PBEsol on r²SCAN+rVV10 geometries gives TiO2 in the rutile structure with La on 2 of the Ti sites and 1 O site left vacant in 8 formula units (lowest arrangement found, (101) film clamped to the lattice of MoO2, space group P1, the ideal rutile cell's axes) (remark: not checked against measurements; the rutile cell is probably only metastable; the rutile cell is partly reconstructed; for one orientation of the dopants) a ⟨Z*aa⟩ of O of -2.47 e, a bb component of the Born effective charge tensor averaged over O sites of -2.48 e and a ⟨Z*cc⟩ of O of -2.78 e.
PBEsol on r²SCAN+rVV10 geometries predicts that the perovskite modification of CaGeO3 (stress-free, space group Pnma, pseudocubic axes a ≤ b ≤ c) (remark: not checked against measurements) has a ⟨Z*aa⟩ of O of -2.28 e, a bb component of the Born effective charge tensor averaged over O sites of -2.28 e and a ⟨Z*cc⟩ of O of -2.28 e.
PBEsol on r²SCAN+rVV10 geometries predicts that (La, Al) co-substituted perovskite SrTiO3 (1 La on Sr sites and 1 Al on Ti sites per 4 formula units) (lowest arrangement found, (001) film at +1% biaxial strain, space group P1, pseudocubic axes a ≤ b) (remark: not checked against measurements; for one orientation of the dopants) has a ⟨Z*aa⟩ of O of -2.96 e, a bb component of the Born effective charge tensor averaged over O sites of -2.90 e and a ⟨Z*cc⟩ of O of -2.98 e.
PBEsol on r²SCAN+rVV10 geometries gives TiO2:Ta,N (rutile, 1 Ta_Ti + 1 N_O in 8 f.u.) (lowest arrangement found, stress-free, space group Cm, the ideal rutile cell's axes a ≤ b) (remark: not checked against measurements) a ⟨Z*aa⟩ of O of -3.08 e, a bb component of the Born effective charge tensor averaged over O sites of -3.08 e, a ⟨Z*cc⟩ of O of -3.67 e, a ⟨Z*aa⟩ of N of -3.73 e, a bb component of the Born effective charge tensor averaged over N sites of -3.73 e and a ⟨Z*cc⟩ of N of -4.13 e.
PBEsol on r²SCAN+rVV10 geometries predicts that TiO2 in the rutile structure with Y on 2 of the Ti sites and 1 O site left vacant in 8 formula units (lowest arrangement found, (001) film at 0% biaxial strain, space group Imm2, the ideal rutile cell's axes a ≤ b) (remark: not checked against measurements) has a ⟨Z*aa⟩ of O of -2.60 e, a bb component of the Born effective charge tensor averaged over O sites of -2.60 e and a ⟨Z*cc⟩ of O of -2.99 e.
PBEsol on r²SCAN+rVV10 geometries predicts that a coherent, periodic (110) multilayer of perovskite-phase SrTiO3 and LaScO3 (1 and 1 cation planes in turn, stress-free, space group P21, pseudocubic axes a ≤ b) (remark: not checked against measurements) has a ⟨Z*aa⟩ of O of -2.83 e, a bb component of the Born effective charge tensor averaged over O sites of -2.93 e and a ⟨Z*cc⟩ of O of -2.77 e.
PBEsol on r²SCAN+rVV10 geometries gives the Ruddlesden–Popper (RP) compound Sr4Ti3O10 ((001) film at 0% biaxial strain, space group Cmce, the ideal Ruddlesden-Popper cell's axes a ≤ b) (remark: not checked against measurements; its symmetry isn't settled) a ⟨Z*aa⟩ of O of -3.13 e, a bb component of the Born effective charge tensor averaged over O sites of -3.13 e and a ⟨Z*cc⟩ of O of -2.92 e.
PBEsol on r²SCAN+rVV10 geometries gives TiO2 in the rutile structure with Ga on 2 of the Ti sites and 1 O site left vacant in 8 formula units (lowest arrangement found, (110) film clamped to the lattice of RuO2, space group P1, the ideal rutile cell's axes a ≤ b) (remark: not checked against measurements; for one orientation of the dopants) a ⟨Z*aa⟩ of O of -2.72 e, a bb component of the Born effective charge tensor averaged over O sites of -2.81 e and a ⟨Z*cc⟩ of O of -3.13 e.
PBEsol on r²SCAN+rVV10 geometries gives TiO2:Al,F (rutile, 1 Al_Ti + 1 F_O in 8 f.u.) (lowest arrangement found, (001) film at 0% biaxial strain, space group Cm, the ideal rutile cell's axes a ≤ b) (remark: not checked against measurements) a ⟨Z*aa⟩ of O of -2.83 e, a bb component of the Born effective charge tensor averaged over O sites of -2.83 e, a ⟨Z*cc⟩ of O of -3.37 e, a ⟨Z*aa⟩ of F of -1.57 e, a bb component of the Born effective charge tensor averaged over F sites of -1.57 e and a ⟨Z*cc⟩ of F of -1.69 e.
PBEsol on r²SCAN+rVV10 geometries predicts that TiO2 in the rutile structure with Al on 2 of the Ti sites and 1 O site left vacant in 8 formula units (lowest arrangement found, (101) film at -1% biaxial strain, space group P1, the ideal rutile cell's axes) (remark: not checked against measurements) has a ⟨Z*aa⟩ of O of -2.58 e, a bb component of the Born effective charge tensor averaged over O sites of -2.56 e and a ⟨Z*cc⟩ of O of -3.02 e.
PBEsol on r²SCAN+rVV10 geometries gives perovskite SrTiO3 with 2 Y for Sr and 2 Al for Ti in 8 formula units (one quasi-random cell, stress-free, space group P1, pseudocubic axes a ≤ b ≤ c) (remark: not checked against measurements) a ⟨Z*aa⟩ of O of -2.90 e, a bb component of the Born effective charge tensor averaged over O sites of -2.87 e and a ⟨Z*cc⟩ of O of -2.87 e.
PBEsol on r²SCAN+rVV10 geometries gives the anatase polymorph of TiO2 with substitution of 1 Ti by Ga and 1 O by Cl in every 16 formula units (lowest arrangement found, stress-free, space group P1, the ideal anatase cell's axes a ≤ b) (remark: not checked against measurements) a ⟨Z*aa⟩ of O of -3.21 e, a bb component of the Born effective charge tensor averaged over O sites of -3.08 e, a ⟨Z*cc⟩ of O of -2.77 e, a ⟨Z*aa⟩ of Cl of -0.41 e, a bb component of the Born effective charge tensor averaged over Cl sites of -1.83 e and a ⟨Z*cc⟩ of Cl of -1.15 e.
PBEsol on r²SCAN+rVV10 geometries predicts that TiO2:Hf (rutile, 1 Hf_Ti in 8 f.u.) ((101) film clamped to the lattice of SnO2, space group P1, the ideal rutile cell's axes) (remark: not checked against measurements; for one orientation of the dopants) has a ⟨Z*aa⟩ of O of -2.72 e, a bb component of the Born effective charge tensor averaged over O sites of -2.71 e and a ⟨Z*cc⟩ of O of -3.61 e.
PBEsol on r²SCAN+rVV10 geometries predicts that vacancy-containing BaTiO3 perovskite (1 Ti-site and 2 O-site vacancies in 8 formula units) (lowest arrangement found, stress-free, space group Cm, pseudocubic axes a ≤ b ≤ c) (remark: not checked against measurements) has a ⟨Z*aa⟩ of O of -2.84 e, a bb component of the Born effective charge tensor averaged over O sites of -2.84 e and a ⟨Z*cc⟩ of O of -2.70 e.
PBEsol on r²SCAN+rVV10 geometries gives anatase TiO2 with 2 Al for Ti and 2 interstitial H in 8 formula units (lowest arrangement found, stress-free, space group P21, the ideal anatase cell's axes a ≤ b) (remark: not checked against measurements) a ⟨Z*aa⟩ of O of -2.88 e, a bb component of the Born effective charge tensor averaged over O sites of -2.88 e, a ⟨Z*cc⟩ of O of -2.30 e, a ⟨Z*aa⟩ of H of 0.75 e, a bb component of the Born effective charge tensor averaged over H sites of 0.75 e and a ⟨Z*cc⟩ of H of 0.46 e.
PBEsol on r²SCAN+rVV10 geometries gives rutile TiO2 with 2 V for Ti and 2 N for O in 8 formula units (lowest arrangement found, stress-free, space group P1, the ideal rutile cell's axes a ≤ b) (remark: not checked against measurements) a ⟨Z*aa⟩ of O of -3.04 e, a bb component of the Born effective charge tensor averaged over O sites of -3.02 e, a ⟨Z*cc⟩ of O of -3.49 e, a ⟨Z*aa⟩ of N of -2.54 e, a bb component of the Born effective charge tensor averaged over N sites of -2.34 e and a ⟨Z*cc⟩ of N of -3.23 e.
PBEsol on r²SCAN+rVV10 geometries predicts that the perovskite modification of SrSnO3 ((001) film at +2% biaxial strain, space group Pnma, pseudocubic axes a ≤ b) (remark: not checked against measurements) has a ⟨Z*aa⟩ of O of -2.30 e, a bb component of the Born effective charge tensor averaged over O sites of -2.30 e and a ⟨Z*cc⟩ of O of -2.23 e.
PBEsol on r²SCAN+rVV10 geometries predicts that the perovskite modification of BaTiO3 ((001) film at -1% biaxial strain, space group Cm, pseudocubic axes a ≤ b) (remark: not checked against measurements; functionals give different space groups) has a ⟨Z*aa⟩ of O of -3.13 e, a bb component of the Born effective charge tensor averaged over O sites of -3.13 e and a ⟨Z*cc⟩ of O of -2.82 e.
PBEsol on r²SCAN+rVV10 geometries gives anatase TiO2 co-doped with 2 Ga substituting for Ti and 2 interstitial Li per 8 formula units (lowest arrangement found, stress-free, space group P-1, the ideal anatase cell's axes a ≤ b) (remark: not checked against measurements) a ⟨Z*aa⟩ of O of -2.97 e, a bb component of the Born effective charge tensor averaged over O sites of -2.84 e, a ⟨Z*cc⟩ of O of -2.59 e, a ⟨Z*aa⟩ of Li of 0.98 e, a bb component of the Born effective charge tensor averaged over Li sites of 0.98 e and a ⟨Z*cc⟩ of Li of 1.07 e.
PBEsol on r²SCAN+rVV10 geometries gives TiO2 in the rutile structure with Sc on 2 of the Ti sites and 1 O site left vacant in 8 formula units (lowest arrangement found, (001) film at 0% biaxial strain, space group Imm2, the ideal rutile cell's axes a ≤ b) (remark: not checked against measurements) a ⟨Z*aa⟩ of O of -2.70 e, a bb component of the Born effective charge tensor averaged over O sites of -2.70 e and a ⟨Z*cc⟩ of O of -3.12 e.
PBEsol on r²SCAN+rVV10 geometries gives anatase TiO2 with 1 Nd for Ti and 1 F for O in 8 formula units (lowest arrangement found, stress-free, space group Cm, the ideal anatase cell's axes a ≤ b) (remark: not checked against measurements; its symmetry isn't settled) a ⟨Z*aa⟩ of O of -2.77 e, a bb component of the Born effective charge tensor averaged over O sites of -3.22 e, a ⟨Z*cc⟩ of O of -2.81 e, a ⟨Z*aa⟩ of F of -3.56 e, a bb component of the Born effective charge tensor averaged over F sites of -0.90 e and a ⟨Z*cc⟩ of F of -0.88 e.
PBEsol on r²SCAN+rVV10 geometries predicts that TiO2:Al,F (rutile, 1 Al_Ti + 1 F_O in 16 f.u.) (lowest arrangement found, stress-free, space group Cm, the ideal rutile cell's axes a ≤ b) (remark: not checked against measurements) has a ⟨Z*aa⟩ of O of -2.96 e, a bb component of the Born effective charge tensor averaged over O sites of -2.96 e, a ⟨Z*cc⟩ of O of -3.64 e, a ⟨Z*aa⟩ of F of -1.66 e, a bb component of the Born effective charge tensor averaged over F sites of -1.66 e and a ⟨Z*cc⟩ of F of -1.67 e.
PBEsol on r²SCAN+rVV10 geometries predicts that the perovskite modification of NaTaO3 ((001) film at -3% biaxial strain, space group Pna21, pseudocubic axes a ≤ b) (remark: not checked against measurements) has a ⟨Z*aa⟩ of O of -3.06 e, a bb component of the Born effective charge tensor averaged over O sites of -3.06 e and a ⟨Z*cc⟩ of O of -2.98 e.
PBEsol on r²SCAN+rVV10 geometries gives rutile TiO2–ZrO2 with (100) superlattice ordering (1 and 1 cation planes in turn, stress-free, space group Cmc21, the ideal rutile cell's axes) (remark: not checked against measurements) a ⟨Z*aa⟩ of O of -2.87 e, a bb component of the Born effective charge tensor averaged over O sites of -2.87 e and a ⟨Z*cc⟩ of O of -3.07 e.
PBEsol on r²SCAN+rVV10 geometries gives (Al, Li) co-doped rutile TiO2 (1 Ti-site Al and 1 interstitial Li in 8 f.u.) (lowest arrangement found, stress-free, space group P1, the ideal rutile cell's axes a ≤ b) (remark: not checked against measurements) a ⟨Z*aa⟩ of O of -2.68 e, a bb component of the Born effective charge tensor averaged over O sites of -2.81 e, a ⟨Z*cc⟩ of O of -3.35 e, a ⟨Z*aa⟩ of Li of 0.93 e, a bb component of the Born effective charge tensor averaged over Li sites of 1.03 e and a ⟨Z*cc⟩ of Li of 1.13 e.
PBEsol on r²SCAN+rVV10 geometries gives the perovskite modification of SrTiO3 ((110) film clamped to the lattice of BaSnO3, space group Cc, pseudocubic axes a ≤ b) (remark: not checked against measurements) a ⟨Z*aa⟩ of O of -2.84 e, a bb component of the Born effective charge tensor averaged over O sites of -2.84 e and a ⟨Z*cc⟩ of O of -2.60 e.
PBEsol on r²SCAN+rVV10 geometries predicts that anatase TiO2 co-doped with 1 Er substituting for Ti and 1 interstitial H per 8 formula units (lowest arrangement found, stress-free, space group Cm, the ideal anatase cell's axes a ≤ b) (remark: not checked against measurements) has a ⟨Z*aa⟩ of O of -2.91 e, a bb component of the Born effective charge tensor averaged over O sites of -3.06 e, a ⟨Z*cc⟩ of O of -2.68 e, a ⟨Z*aa⟩ of H of 0.35 e, a bb component of the Born effective charge tensor averaged over H sites of 0.77 e and a ⟨Z*cc⟩ of H of 0.39 e.
PBEsol on r²SCAN+rVV10 geometries gives TiO2 in the rutile structure with La on 2 of the Ti sites and 1 O site left vacant in 8 formula units (lowest arrangement found, (001) film at +2% biaxial strain, space group P1, the ideal rutile cell's axes a ≤ b) (remark: not checked against measurements; the rutile cell is partly reconstructed) a ⟨Z*aa⟩ of O of -2.44 e, a bb component of the Born effective charge tensor averaged over O sites of -2.52 e and a ⟨Z*cc⟩ of O of -2.89 e.
PBEsol on r²SCAN+rVV10 geometries predicts that Ruddlesden-Popper Sr4Ti3O10 with 2 La for Sr and 2 Al for Ti in 2 formula units (lowest arrangement found, stress-free, space group C2, the ideal Ruddlesden-Popper cell's axes a ≤ b) (remark: not checked against measurements) has a ⟨Z*aa⟩ of O of -2.81 e, a bb component of the Born effective charge tensor averaged over O sites of -2.81 e and a ⟨Z*cc⟩ of O of -2.65 e.
PBEsol on r²SCAN+rVV10 geometries gives a (110) superlattice of rock-salt MgO and BeO (2 and 2 cation planes in turn, stress-free, space group P1, pseudocubic axes a ≤ b) (remark: not checked against measurements; the rock-salt cell is probably only metastable) a ⟨Z*aa⟩ of O of -1.91 e, a bb component of the Born effective charge tensor averaged over O sites of -1.91 e and a ⟨Z*cc⟩ of O of -1.86 e.
PBEsol on r²SCAN+rVV10 geometries gives TiO2:Hf (rutile, 1 Hf_Ti in 8 f.u.) ((101) film clamped to the lattice of MoO2, space group P1, the ideal rutile cell's axes) (remark: not checked against measurements; for one orientation of the dopants) a ⟨Z*aa⟩ of O of -2.65 e, a bb component of the Born effective charge tensor averaged over O sites of -2.81 e and a ⟨Z*cc⟩ of O of -3.63 e.
PBEsol on r²SCAN+rVV10 geometries gives anatase TiO2 with 6 Hf for Ti in 8 formula units (one quasi-random cell, stress-free, space group C2/m, the ideal anatase cell's axes a ≤ b) (remark: not checked against measurements) a ⟨Z*aa⟩ of O of -2.78 e, a bb component of the Born effective charge tensor averaged over O sites of -2.77 e and a ⟨Z*cc⟩ of O of -2.54 e.